Calculated properties

According to r2SCAN+rVV10, Bi4OSe4Te (space group Cm, No. 8) has a mean electron mass of 0.29 m_e. According to DFT (PBE), CdHg2Se3 (space group P3m1, No. 156) has a volume of 30.5 Å³/atom.